First-principles data

vertical Bi₂Te₃/GeH heterostructure of monolayers; r2SCAN+rVV10 (remark: unreliable, as it has next to no gap); interlayer spacing: 2.612 Å; interface dipole potential step: 0.042 eV